Simulation summary

According to r²SCAN+rVV10, a gain peak (mostly the Si-O stretch of O bonded to two Si) in the infrared difference spectrum (after less before, reacting groups only, field normal to the surface, 20 cm-1 line width) of the step O-H* + SiH3(NiPr2) → O-SiH3* + HNiPr2 on (101) surface of α-cristobalite SiO2 with 4.9 Q³ silanols/nm² (1.6 nm² cell) (remark: not checked against measurements; the product may have lower forms) has an infrared intensity per cell of a single line as high as the gain peak of 230 km/mol.